Simulation summary

monoclinic CeAgK2Br6 [No. 14] was studied in r2SCAN+U, where its per-atom electron population of the occupied K(3p) states equals 6.0, its DOS-weighted average of E − E_VBM over occupied K 3p states equals -13.16 eV, its per-atom electron population of the occupied Ag(4d) states equals 9.9, its DOS-weighted average of E − E_VBM over occupied Ag 4d states equals -2.41 eV, its per-atom electron population of the occupied Ce(5d) states equals 1.6 and its per-atom electron population of the occupied Ce(4f) states equals 1.2.
Within r2SCAN+rVV10, Sr4Te3S [P2/c] is found to have a per-atom electron population of the occupied Te(5s) states of 1.8, a DOS-weighted average of E − E_VBM over occupied Te 5s states of -9.74 eV, a per-atom electron population of the occupied Te(5p) states of 5.4, a DOS-weighted average of E − E_VBM over occupied Te 5p states of -1.31 eV, a per-atom electron population of the occupied S(3p) states of 5.4 and a DOS-weighted average of E − E_VBM over occupied S 3p states of -1.85 eV.
triclinic Ba2PuO6H [No. 1] was studied in r2SCAN+U, where its per-atom electron population of the occupied Ba(5p) states equals 5.9, its DOS-weighted average of E − E_VBM over occupied Ba 5p states equals -10.77 eV, its per-atom electron population of the occupied Pu(6d) states equals 1.8, its DOS-weighted average of E − E_VBM over occupied Pu 6d states equals -3.32 eV, its per-atom electron population of the occupied Pu(5f) states equals 4.8 and its DOS-weighted average of E − E_VBM over occupied Pu 5f states equals -1.89 eV.
Within r2SCAN, hexagonal yttrium fluorocarbonate [No. 189] is found to have a per-atom electron population of the occupied Y(4d) states of 1.0, a DOS-weighted average of E − E_VBM over occupied Y 4d states of -4.35 eV, a per-atom electron population of the occupied C(2p) states of 1.4, a DOS-weighted average of E − E_VBM over occupied C 2p states of -6.24 eV, a per-atom electron population of the occupied O(2p) states of 4.7 and a DOS-weighted average of E − E_VBM over occupied O 2p states of -3.35 eV.
monoclinic GeN4H10F6 [No. 14] was studied in r2SCAN+rVV10, where its per-atom electron population of the occupied Ge(4s) states equals 0.5, its DOS-weighted average of E − E_VBM over occupied Ge 4s states equals -7.86 eV, its per-atom electron population of the occupied Ge(4p) states equals 0.7, its DOS-weighted average of E − E_VBM over occupied Ge 4p states equals -5.02 eV, its per-atom electron population of the occupied N(2p) states equals 3.8 and its DOS-weighted average of E − E_VBM over occupied N 2p states equals -5.49 eV.
Within r2SCAN, tetragonal PtRh2Nb [No. 123] is found to have a per-atom electron population of the occupied Nb(4d) states of 4.0, a band center ε_4d − E_F of occupied Nb states of -3.60 eV, a per-atom electron population of the occupied Rh(4d) states of 8.2, a band center ε_4d − E_F of occupied Rh states of -3.08 eV, a per-atom electron population of the occupied Pt(5d) states of 8.8 and a band center ε_5d − E_F of occupied Pt states of -4.24 eV.
Within r2SCAN+U, Be2FeF6 [C2/c] is found to have a per-atom electron population of the occupied Fe(3d) states of 6.1, a DOS-weighted average of E − E_VBM over occupied Fe 3d states of -3.34 eV, a per-atom electron population of the occupied F(2p) states of 5.6 and a DOS-weighted average of E − E_VBM over occupied F 2p states of -5.50 eV.
trigonal tin sesquiselenide [No. 164] was studied in r2SCAN+rVV10, where its per-atom electron population of the occupied Sn(5s) states equals 1.6, its band center ε_5s − E_F of occupied Sn states equals -7.03 eV, its per-atom electron population of the occupied Sn(5p) states equals 2.0, its per-atom electron population of the occupied Se(4p) states equals 4.4 and its band center ε_4p − E_F of occupied Se states equals -3.44 eV.
orthorhombic NiCeRbS3 [No. 63] was studied in r2SCAN+rVV10, where its per-atom electron population of the occupied Rb(4p) states equals 6.0, its DOS-weighted average of E − E_VBM over occupied Rb 4p states equals -10.88 eV, its per-atom electron population of the occupied Ce(5d) states equals 2.2, its per-atom electron population of the occupied Ce(4f) states equals 1.1, its DOS-weighted average of E − E_VBM over occupied Ce 4f states equals -1.06 eV and its per-atom electron population of the occupied Ni(3d) states equals 8.6.
tetragonal In6LaSr [No. 123] was studied in r2SCAN, where its per-atom electron population of the occupied La(5d) states equals 2.5, its band center ε_5d − E_F of occupied La states equals -2.11 eV, its per-atom electron population of the occupied La(4f) states equals 0.1, its band center ε_4f − E_F of occupied La states equals -1.19 eV, its per-atom electron population of the occupied In(5s) states equals 1.3 and its band center ε_5s − E_F of occupied In states equals -5.04 eV.
Ce6Ru2Hg [C2/m] was studied in r2SCAN, where its per-atom electron population of the occupied Hg(5d) states equals 9.8 and its band center ε_5d − E_F of occupied Hg states equals -7.54 eV.
monoclinic ordered RuTe1.5Se0.5 [No. 6] was studied in r2SCAN+rVV10, where its per-atom electron population of the occupied Ru(4d) states equals 7.3, its band center ε_4d − E_F of occupied Ru states equals -3.13 eV, its per-atom electron population of the occupied Te(5s) states equals 1.8, its band center ε_5s − E_F of occupied Te states equals -12.15 eV, its per-atom electron population of the occupied Te(5p) states equals 4.0 and its band center ε_5p − E_F of occupied Te states equals -3.96 eV.
rhombohedral Ag2ZnC2O6 [No. 148] was studied in r2SCAN, where its per-atom electron population of the occupied O(2p) states equals 4.9 and its DOS-weighted average of E − E_VBM over occupied O 2p states equals -4.11 eV.
Within r2SCAN+rVV10, tetragonal Bi2GaLa [No. 123] is found to have a per-atom electron population of the occupied Bi(6s) states of 1.7, a band center ε_6s − E_F of occupied Bi states of -11.02 eV, a per-atom electron population of the occupied Bi(6p) states of 3.1 and a band center ε_6p − E_F of occupied Bi states of -2.76 eV.
Within r2SCAN, tetragonal Rh5V4As5 [No. 82] is found to have a per-atom electron population of the occupied V(3d) states of 3.8, a DOS-weighted average of E − E_VBM over occupied V 3d states of -1.78 eV, a per-atom electron population of the occupied Rh(4d) states of 8.3, a DOS-weighted average of E − E_VBM over occupied Rh 4d states of -3.22 eV, a per-atom electron population of the occupied As(4s) states of 1.6 and a DOS-weighted average of E − E_VBM over occupied As 4s states of -11.46 eV.
orthorhombic C14H8Br2O2 [No. 18] was studied in r2SCAN+rVV10, where its per-atom electron population of the occupied C(2p) states equals 2.7, its DOS-weighted average of E − E_VBM over occupied C 2p states equals -4.95 eV, its per-atom electron population of the occupied H(1s) states equals 0.7, its DOS-weighted average of E − E_VBM over occupied H 1s states equals -5.84 eV, its per-atom electron population of the occupied O(2p) states equals 4.6 and its DOS-weighted average of E − E_VBM over occupied O 2p states equals -3.68 eV.
Within r2SCAN+rVV10, monoclinic CrSiTe4 [No. 12] is found to have a per-atom electron population of the occupied Cr(3d) states of 4.9, a band center ε_3d − E_F of occupied Cr states of -1.97 eV, a per-atom electron population of the occupied Si(3p) states of 2.5, a per-atom electron population of the occupied Te(5s) states of 1.8, a band center ε_5s − E_F of occupied Te states of -10.98 eV and a per-atom electron population of the occupied Te(5p) states of 4.2.
Within r2SCAN+rVV10, orthorhombic BiSbTe [No. 62] is found to have a per-atom electron population of the occupied Bi(6s) states of 1.9, a band center ε_6s − E_F of occupied Bi states of -11.15 eV, a per-atom electron population of the occupied Bi(6p) states of 2.7, a per-atom electron population of the occupied Sb(5s) states of 1.8, a band center ε_5s − E_F of occupied Sb states of -8.95 eV and a per-atom electron population of the occupied Sb(5p) states of 3.2.
Within r2SCAN, monoclinic BiSn3Rh4 [No. 6] is found to have a per-atom electron population of the occupied Bi(6s) states of 1.7, a band center ε_6s − E_F of occupied Bi states of -11.51 eV, a per-atom electron population of the occupied Bi(6p) states of 3.0 and a band center ε_6p − E_F of occupied Bi states of -3.70 eV.
cubic FeLaBa2O6 [No. 225] was studied in r2SCAN+U, where its per-atom electron population of the occupied Fe(3d) states equals 5.6, its DOS-weighted average of E − E_VBM over occupied Fe 3d states equals -5.27 eV, its per-atom electron population of the occupied O(2p) states equals 5.0 and its DOS-weighted average of E − E_VBM over occupied O 2p states equals -1.71 eV.
Within r2SCAN, Ti3AuC [P21/m] is found to have a per-atom electron population of the occupied Ti(3d) states of 2.8, a band center ε_3d − E_F of occupied Ti states of -2.02 eV, a per-atom electron population of the occupied Au(5d) states of 9.5, a band center ε_5d − E_F of occupied Au states of -5.31 eV, a per-atom electron population of the occupied C(2p) states of 3.4 and a band center ε_2p − E_F of occupied C states of -3.68 eV.
triclinic C10H7Br3N2O [No. 2] was studied in r2SCAN+rVV10, where its per-atom electron population of the occupied N(2p) states equals 2.9, its DOS-weighted average of E − E_VBM over occupied N 2p states equals -4.94 eV, its per-atom electron population of the occupied Br(4p) states equals 5.0 and its DOS-weighted average of E − E_VBM over occupied Br 4p states equals -1.90 eV.
Within r2SCAN, monoclinic BiInAu2 [No. 6] is found to have a per-atom electron population of the occupied Bi(6s) states of 1.9, a band center ε_6s − E_F of occupied Bi states of -10.92 eV, a per-atom electron population of the occupied Bi(6p) states of 3.1 and a band center ε_6p − E_F of occupied Bi states of -3.48 eV.
monoclinic Sn2RhLa4 [No. 11] was studied in r2SCAN, where its per-atom electron population of the occupied Sn(5s) states equals 1.4, its band center ε_5s − E_F of occupied Sn states equals -7.02 eV, its per-atom electron population of the occupied Sn(5p) states equals 3.0 and its band center ε_5p − E_F of occupied Sn states equals -1.59 eV.
orthorhombic SnGa3Sc4 [No. 25] was studied in r2SCAN, where its per-atom electron population of the occupied Sn(5s) states equals 1.3, its band center ε_5s − E_F of occupied Sn states equals -7.86 eV, its per-atom electron population of the occupied Sn(5p) states equals 3.1 and its band center ε_5p − E_F of occupied Sn states equals -2.73 eV.
Within r2SCAN+U, LaNiO3 [Pm-3m] is found to have a per-atom electron population of the occupied O(2p) states of 4.9 and a band center ε_2p − E_F of occupied O states of -3.07 eV.
LiBa2GaO4 [P21/m] was studied in r2SCAN, where its per-atom electron population of the occupied O(2p) states equals 5.3 and its DOS-weighted average of E − E_VBM over occupied O 2p states equals -1.33 eV.
Within r2SCAN, tetragonal Zn4CuPt3La2 [No. 115] is found to have a per-atom electron population of the occupied La(5d) states of 2.3, a band center ε_5d − E_F of occupied La states of -2.80 eV, a per-atom electron population of the occupied La(4f) states of 0.2, a band center ε_4f − E_F of occupied La states of -2.19 eV, a per-atom electron population of the occupied Pt(5d) states of 9.2 and a band center ε_5d − E_F of occupied Pt states of -3.39 eV.
LaBi3Ni4O12 [P1] was studied in r2SCAN+U, where its per-atom electron population of the occupied Bi(6p) states equals 1.2, its DOS-weighted average of E − E_VBM over occupied Bi 6p states equals -4.45 eV, its per-atom electron population of the occupied Ni(3d) states equals 8.2, its DOS-weighted average of E − E_VBM over occupied Ni 3d states equals -2.89 eV, its per-atom electron population of the occupied O(2p) states equals 5.0 and its DOS-weighted average of E − E_VBM over occupied O 2p states equals -2.97 eV.
Within r2SCAN, tetragonal Fe4YGe6 [No. 121] is found to have a per-atom electron population of the occupied Y(4d) states of 2.2, a band center ε_4d − E_F of occupied Y states of -3.31 eV, a per-atom electron population of the occupied Fe(3d) states of 7.0, a band center ε_3d − E_F of occupied Fe states of -2.05 eV, a per-atom electron population of the occupied Ge(4s) states of 1.5 and a band center ε_4s − E_F of occupied Ge states of -8.84 eV.
pyrochlore Ni2Hg2SF6 was studied in r2SCAN+U, where its per-atom electron population of the occupied Hg(5d) states equals 9.9, its DOS-weighted average of E − E_VBM over occupied Hg 5d states equals -5.78 eV, its per-atom electron population of the occupied Ni(3d) states equals 8.1, its DOS-weighted average of E − E_VBM over occupied Ni 3d states equals -1.80 eV, its per-atom electron population of the occupied S(3p) states equals 4.8 and its DOS-weighted average of E − E_VBM over occupied S 3p states equals -4.04 eV.
LaMoO4F [C2/m] was studied in r2SCAN, where its per-atom electron population of the occupied O(2p) states equals 4.7, its DOS-weighted average of E − E_VBM over occupied O 2p states equals -1.64 eV, its per-atom electron population of the occupied F(2p) states equals 5.5 and its DOS-weighted average of E − E_VBM over occupied F 2p states equals -1.77 eV.